reaction Rh(Me-amd)(CO)2* → Rh(Me-amd)(CO)* + CO* on Rh(111) precovered with 11.4 Al per nm², 1.57 nm² cell, Me-amd: N,N'-dimethylacetamidinate by rev-vdW-DF2 (remark: this method missed its lab check on clean surfaces' barriers; the surface itself rearranges; the layer rearranges into a higher form than its reference, and a lower one may exist; an adsorbed state may be short-lived; it may split as it lands; the layer has a lower arrangement that the search missed; the barrier may be far too high, as the path may not begin at the reactant's lowest pose; the search may have missed a lower arrangement of the layer; only an estimate, as no saddle converged) -> E$_{TS}$ − E$_{IS}$, with the adsorbed reactant as initial state 0.44 eV
reaction Ir(EtCp)(cod)* → Ir(cyclo[CCH2CH2CHCHCH2CH2CH])(EtCp)* + H* on Ir(111) precovered with 3.7 CO per nm², 1.61 nm² cell, cod: 1,5-cyclooctadiene by r²SCAN+rVV10//rev-vdW-DF2 (remark: the same calculation in rev-vdW-DF2 missed its lab check on clean surfaces' barriers) -> E$_{TS}$ − E$_{IS}$, with the adsorbed reactant as initial state 0.49 eV
cleavage of MoCl$_5$* into MoCl$_4$* + Cl* on a tetragonal MoSi$_2$(112) slab terminated by Si and pre-covered by 3.2 N(CH$_3$)$_2$ per nm², 1.24 nm² surface supercell by rev-vdW-DF2 (remark: this method missed its lab check on clean surfaces' barriers) -> E$_{TS}$ − E$_{IS}$, with the adsorbed reactant as initial state 0.31 eV, E$_{TS}$ relative to the gas-phase reactant -2.12 eV, ΔE$_{TS}$ relative to the clean surface (gas-phase reference for both) 1.28 eV
reaction RuCp2* → Ru(cyclo[CCHCHCHCH])(Cp)* + H* on Ru(10-15) precovered with 1.8 (Cp) per nm², 1.69 nm² surface supercell by optB88-vdW//rev-vdW-DF2 (remark: the same calculation in rev-vdW-DF2 missed its lab check on clean surfaces' barriers; an adsorbate's ring lies on the surface, and has nearly left its metal) -> E$_{TS}$ − E$_{IS}$, with the adsorbed reactant as initial state 0.41 eV
reaction Me-amd* → CH3CNCH3* + CH3N* on Co/Si-terminated CoSi2(110), Me-amd: N,N'-dimethylacetamidinate by r²SCAN+rVV10//rev-vdW-DF2 (remark: the same calculation in rev-vdW-DF2 missed its lab check) -> E$_{TS}$ − E$_{IS}$, with the adsorbed reactant as initial state 0.72 eV
SiH$_2$Cl$_2$* dissociating to SiH$_2$Cl* + Cl* on Ni/Si-terminated NiSi(111) at 1.3 iPr-amd/nm², 1.54 nm² cell, iPr-amd: N,N'-diisopropylacetamidinate by RPBE//rev-vdW-DF2 (remark: the reactant is unbound in this method, so this means little) -> E$_{TS}$ − E$_{IS}$, with the adsorbed reactant as initial state 0.92 eV
the reaction CCHCHCHCC* → CHCHCHC* + C2* on Si-terminated TiSi(210) (axes b < c < a) by optB88-vdW//rev-vdW-DF2 (remark: the same calculation in rev-vdW-DF2 missed its lab check; a much lower path may exist) -> E$_{TS}$ − E$_{IS}$, with the adsorbed reactant as initial state 1.67 eV
the reaction CH2C(CH2)NH* → CH2C(CH2)N* + H* on Hf/N-terminated HfN(100) by r²SCAN+rVV10//rev-vdW-DF2 (remark: the same calculation in rev-vdW-DF2 missed its lab check) -> E$_{TS}$ − E$_{IS}$, with the adsorbed reactant as initial state 1.49 eV
reaction Zr(MeCp)2* → Zr(cyclo[C(CH3)CHCCHCH])(MeCp)* + H* on Al-terminated D023-ZrAl3(110) by optB88-vdW//rev-vdW-DF2 (remark: the same calculation in rev-vdW-DF2 missed its lab check; the barrier may be too low, as DFT didn't follow the whole path) -> E$_{TS}$ − E$_{IS}$, with the adsorbed reactant as initial state 0.76 eV
the reaction Al(C2H5)(Cp)* → Al(Cp)* + C2H5* on Al/Ru-terminated RuAl(110) by r²SCAN+rVV10//rev-vdW-DF2 (remark: the same calculation in rev-vdW-DF2 missed its lab check; an adsorbate's ring lies on the surface, and has nearly left its metal; the slab's lower magnetic state isn't used) -> E$_{TS}$ − E$_{IS}$, with the adsorbed reactant as initial state 0.53 eV
reaction SiCl4* → SiCl3* + Cl* on Si-terminated C54-TiSi2(111) precovered with 3.3 (Cp) per nm², 1.82 nm² surface supercell by optB88-vdW//rev-vdW-DF2 (remark: the same calculation in rev-vdW-DF2 missed its lab check on clean surfaces' barriers) -> E$_{TS}$ − E$_{IS}$, with the adsorbed reactant as initial state 1.04 eV, E$_{TS}$ relative to the gas-phase reactant 0.50 eV
reaction CH2C(CH2)NC* → CH2CCH2* + CN* on Ni-terminated δ-Ni2Si(100) (axes b < a < c) precovered with 7.6 Si per nm², 1.05 nm² surface supercell by r²SCAN+rVV10//rev-vdW-DF2 (remark: the same calculation in rev-vdW-DF2 missed its lab check on clean surfaces' barriers; the barrier may be too high, as the path starts above the reactants' lowest state) -> E$_{TS}$ − E$_{IS}$, with the adsorbed reactant as initial state 1.26 eV, reverse activation energy relative to the separately adsorbed products 1.28 eV, ΔE$_{TS}$ relative to the clean surface (gas-phase reference for both) 0.27 eV